Simulation summary

1. orthorhombic ZrSi2 (zirconium disilicide) in Cmcm, free-standing [100] NW (diameter 0.59 nm), 6 atoms/cell, cell formula Zr2Si4: r2SCAN (remark: magnetic here, unlike the bulk, perhaps spuriously) average relaxation-induced bond strain with respect to the ideal as-cut geometry -5.4 %, maximum internuclear distance across the wire 3.9 Å
2. Pt2Al3 in P-3m1, free-standing 0.76 nm diameter [2-1-10] nanowire, 12 atoms per repeat, as Al7Pt5: r2SCAN average relaxation-induced bond strain with respect to the ideal as-cut geometry -1.6 %, maximum internuclear distance across the wire 7.2 Å
3. tetragonal Ta2Si (ditantalum silicide) in I4/mcm, free-standing [110] NW (diameter 0.65 nm), 18 atoms/cell, cell formula Ta12Si6: r2SCAN (remark: magnetic here, unlike the bulk, perhaps spuriously) average relaxation-induced bond strain with respect to the ideal as-cut geometry -3.0 %, maximum internuclear distance across the wire 4.8 Å
4. hexagonal Ti (titanium) in P63/mmc, free-standing [10-10] NW (diameter 0.78 nm), 14 atoms in one repeat length: r2SCAN (remark: partly reconstructed from the ideal cut; magnetic here, unlike the bulk, perhaps spuriously) average relaxation-induced bond strain with respect to the ideal as-cut geometry 1.1 %, maximum internuclear distance across the wire 5.3 Å
5. orthorhombic PdSi (palladium monosilicide) in Pnma, free-standing [100] NW (diameter 0.64 nm), 12 atoms/cell, cell formula Pd6Si6: r2SCAN average relaxation-induced bond strain with respect to the ideal as-cut geometry -3.2 %, maximum internuclear distance across the wire 5.2 Å